{"formula": "B2S3 (boron sulfide)", "sg": "P2_1/c", "xc": "r²SCAN+rVV10", "hydrostatic pressure coefficient of the energy gap [meV/GPa]": -246, "theoretical V(dE_g/dV) [eV]": 3.48, "theoretical rate of change of the minimum vertical gap with the natural logarithm of volume [eV]": 1.05, "hydrostatic bulk modulus [GPa]": 14.2}